First-principles data

[r²SCAN] In5Co [I4/mcm], nickel dopant on a cobalt site, 1 in 4: substitutional energy = -0.65 eV